{"formula": "Rb2TaBr4F2", "sg": "#12", "xc": "r2SCAN+rVV10", "mean electron mass [m_e]": 16.00}
{"formula": "Cs2NiH6", "sg": "#225", "xc": "r2SCAN shifted to the HSE06 gap", "refractive index at long wavelengths": 1.72, "electronic permittivity": 2.95, "refractive index at 589 nm": 1.76, "Abbe number": 21, "onset of direct absorption at 1 per μm [eV]": 4.55, "theoretical onset above band gap [eV]": 0.05}